A C atom (in CH3S; bonded to 3 H and S) of reacted MeSH (split into CH3S (on Zr) and H (on O)) on hydroxylated monoclinic ZrO₂ (1̄11) facet with 4.5 μ-OH groups per nm² (at a coverage of 0.75/nm²) was studied in HSE06 ΔSCF on r2SCAN+rVV10 geometries (remark: its lab check passed, but had no case like this; other products may be lower), where its binding energy Eb of the carbon 1s level with respect to the vacuum level of the surface without adsorbates (calibrated to one measured line) equals 289.45 eV.
Within transition-state theory on HSE06-D3(BJ)//r2SCAN+rVV10, the reaction O-H* + Hf(NO3)4 → O-Hf(NO3)3* + HNO3 on a-Al₂O₃ with a surface OH coverage of 7.2 per nm² (1.11 nm² supercell, gas pressure 10 Pa) (remark: r2SCAN+rVV10 missed its lab check on sticking probabilities; includes a surface proton's move; one patch of a glass that a learned potential made; other bonds change too; the slab has a lower form) is found to have a lg(r_net / s⁻¹) per site, competing pathways excluded, T = 150 °C of 0.3, a lg(r_net / s⁻¹) per site, competing pathways excluded, T = 250 °C of 2.7, a lg(r_net / s⁻¹) per site, competing pathways excluded, T = 350 °C of 3.9 and a lg(r_net / s⁻¹) per site, competing pathways excluded, T = 450 °C of 3.9.
A nitrogen interstitial defect in baddeleyite-type hafnium oxide (μ_tot(q = -2) = 1 μB, μ_tot(q = -3) = 0 μB) was studied in DFT-HSE06 (remark: one charge is never the lowest (negative U); the same atoms are lower as another defect; such values missed their lab check), where its reorganization energy in charge state -2, from the optimized geometry of charge state -3 equals 1.79 eV, its Huang–Rhys factor in charge state -2, starting from the geometry of charge state -3 equals 79, its 1D effective phonon energy ħΩ, charge -2, -2/-3 CCD equals 20 meV, its reorganization energy in charge state -3, from the optimized geometry of charge state -2 equals 1.85 eV, its Huang–Rhys factor in charge state -3, starting from the geometry of charge state -2 equals 77 and its 1D effective phonon energy ħΩ, charge -3, -2/-3 CCD equals 21 meV.
An O atom (bonded to 3 In and 1 Zn; 2.96 Å from the defect) at an O vacancy (charge +2; the missing O was bonded to 2 In and 1 Zn; nearest metals In at 2.6 Å, In at 2.6 Å, Zn at 2.9 Å, Ga at 3.1 Å and In at 3.5 Å) in amorphous indium gallium zinc oxide with an atomic ratio of In:Ga:Zn = 3:1:1 was studied in DFT-r2SCAN (remark: not checked against measurements; a learned potential made the glass; includes a lasting rearrangement of the glass; without the cell's charged background, about 0.2 eV higher per unit of positive charge; with the core hole its sign may differ), where its O 1s binding energy shift in the initial-state approximation, relative to the O mean in the pristine film equals -0.02 eV and its O 1s binding energy shift in the initial-state approximation, relative to the same atom without the defect equals 0.18 eV.
Within DFT-r2SCAN, an Cu atom dissolved interstitially in amorphous Si₄O₅N₂ (q = -1, midgap Fermi level, mean over the most stable site in each supercell) (remark: not checked against measurements; a learned potential made the glass) is found to have a solution energy referenced to bulk Cu of 1.82 eV and a solution energy relative to a free Cu atom of -2.08 eV.
An O atom (bonded to 1 In, 1 Ga and 1 Zn; 2.79 Å from the defect) at an O vacancy (charge +2; the missing O was bonded to 1 In, 2 Ga and 1 Zn; nearest metals In at 2.4 Å, Ga at 2.5 Å, Zn at 2.5 Å, Ga at 2.7 Å and Ga at 3.3 Å) in low-density amorphous InGaZnO₄ (5.53 g/cm³) was studied in DFT-r2SCAN (remark: not checked against measurements; a learned potential made the glass; without the cell's charged background, about 0.2 eV higher per unit of positive charge; with the core hole its sign may differ), where its O 1s binding energy shift in the initial-state approximation, relative to the O mean in the pristine film equals 0.01 eV and its O 1s binding energy shift in the initial-state approximation, relative to the same atom without the defect equals 0.29 eV.
the perovskite phase of KNbO₃ (coherently strained (001) film, biaxial ε∥ = -3%, P4mm symmetry, referred to pseudocubic axes with b ≥ a) was studied in DFT-PBEsol (remark: not checked against measurements), where its cell length a equals 3.885 Å, its unit-cell dimension b equals 3.885 Å, its lattice parameter c equals 4.198 Å, its cell volume per formula unit equals 63.35 Å³ and its average inter-octahedral bond angle at the shared anions equals 170.2 °.
wurtzite ZnO with a zinc vacancy at a 180° domain wall on the (213̄0) plane (IDB* domain wall, kink-to-kink distance 2½ cells, step carried by the kinks already present, charge state q = -2, planar defect density of 1 per 89 Å² of wall) was studied in LDA on r2SCAN+rVV10 geometries (remark: not checked against measurements; uncorrected for its images' field, which can attract the wall), where its activation energy of the single wall step that crosses the defect, taken in the easier direction equals 0.158 eV, its harder-direction activation barrier for a domain-wall step across the defect equals 0.159 eV, its largest overall uphill energy for the domain wall to get past the defect, easier of the two directions equals 0.889 eV and its overall energy barrier for the domain wall to pass the defect, harder direction equals 1.024 eV.
Within DFT-r2SCAN, a Zn atom (bonded to 4 O; 2.59 Å from the defect) at interstitial H (charge -1; as a hydroxyl; nearest metals Zn at 2.5 Å, Ga at 2.6 Å, Zn at 2.6 Å, Zn at 2.6 Å and Zn at 2.6 Å) in amorphous Ga-Zn oxide (Ga:Zn = 1:1) (remark: not checked against measurements; a learned potential made the glass; it may ionize in a larger cell; metals trap two of the electrons, and in HSE06 such forms are almost never as stable as charge +1; includes a lasting rearrangement of the glass; without the cell's charged background, about 0.2 eV higher per unit of positive charge; with the core hole its sign may differ) is found to have a Zn 1s binding energy shift in the initial-state approximation, relative to the Zn mean in the pristine film of 0.54 eV and a Zn 1s binding energy shift in the initial-state approximation, relative to the same atom without the defect of 0.13 eV.
Within DFT-r2SCAN, B₄Rh₅Sr₂ in Fmmm (r2SCAN-relaxed structure, a < b < c) is found to have a resistivity–mean free path product for transport along a, constant-λ approximation of 17.9 ×10⁻¹⁶ Ω m², a ρ₀λ product along b (constant mean free path approximation) of 20.4 ×10⁻¹⁶ Ω m², a (ρ₀λ)_c, constant mean free path of 19.7 ×10⁻¹⁶ Ω m² and a ρλ product (constant mean free path, from the direction-averaged conductivity) of 19.3 ×10⁻¹⁶ Ω m².
One impact of a neutral 15 eV He atom on clean (100)-oriented tungsten surface (perpendicular impact on a slab at 0 K, lateral offsets of 1.29 and 1.64 Å from two uppermost W atoms, depth positive below the highest host atom and negative above) was studied in r2SCAN molecular dynamics (remark: one trajectory, not a mean), where its distance from the projectile to the nearest atom at 0.5 fs equals 3.52 Å, its distance from the projectile to the nearest atom at 2.9 fs equals 2.92 Å, its distance from the projectile to the nearest atom at 5.4 fs equals 2.36 Å, its distance from the projectile to the nearest atom at 7.8 fs equals 1.85 Å, its distance from the projectile to the nearest atom at 10.5 fs equals 1.47 Å and its distance from the projectile to the nearest atom at 13.7 fs equals 1.47 Å.
Within a collision-limit estimate on PBE0-D3(BJ), the gas-phase reaction PBr → P + Br (remark: not checked against measurements) is found to have a log10 of the upper limit to the high-pressure-limit rate constant (s⁻¹) at 200 °C of -16.6, a log10 of the upper limit to the high-pressure-limit rate constant (s⁻¹) at 300 °C of -11.1 and a log10 of the upper limit to the high-pressure-limit rate constant (s⁻¹) at 400 °C of -7.3.
Within r2SCAN+rVV10, a (111) superlattice of perovskite SrTiO3 and SrZrO3 (1 and 1 cation planes in turn, stress-free, space group P21/c, pseudocubic axes a ≤ b ≤ c) (remark: this method missed its lab check; omits the quantum motion that keeps real SrTiO3 non-polar) is found to have an a-axis soft-mode frequency of 134 cm^-1, a soft-mode wavenumber along b of 131 cm^-1, a soft-mode frequency ωs in the c direction of 131 cm^-1, a soft-mode fraction of the ionic dielectric constant along a of 0.31, a soft-mode dielectric strength normalised to the sum over all polar phonons (E ∥ b) of 0.21 and a Δε_soft/ε_ion along c of 0.21.
Aluminum diffusing by the vacancy mechanism in zirconium in P6₃/mmc (replacing zirconium, with a zirconium-site vacancy as its partner) was studied in DFT-r2SCAN, where its transition-state aluminum magnetic moment equals 0.0 μB, its defect relaxation volume in the saddle-point configuration equals -14.7 Å³ and its minimum Al-Zr distance at the transition state equals 2.83 Å.
the N–Cl pair (neutral atoms, isolated) (most stable electronic state found within the spin-unrestricted approach) was studied in scalar-relativistic MP2 (remark: unlike r2SCAN's), where its net number of unpaired spins at a separation of 0.125 Å equals 0.00.
Manganese substituting for silicon in β-silicon nitride (q = 0, S = 3/2, approximate Cs symmetry) was studied in PBEsol on HSE06 geometries, where its sum of Mn atomic spin populations equals 2.49 electrons, its sum of N atomic spin populations equals 0.38 electrons and its sum of Si atomic spin populations equals 0.13 electrons.